Simulation summary

C4S6 (P21/c, No. 14), biaxial ε∥ = -2%, (010) plane; HSE06+D3; longest distance from S to its first shell of neighbours: 1.723 Å; strain normal to the (010) plane: 2.601 %
C4H7BrINS2 (Cc, No. 9), -1.5% strain applied along the [100] axis; HSE06+D3; longest distance from S to its first shell of neighbours: 1.809 Å
CdSnSSe (Pmm2, No. 25), at 4 GPa; r²SCAN+rVV10; longest distance from S to its first shell of neighbours: 2.796 Å; change in volume: -8.036 %
C8H6N2O2S4 (P-1, No. 2), at 0.5 GPa; HSE06+D3; longest distance from S to its first shell of neighbours: 1.741 Å; change in volume: -4.061 %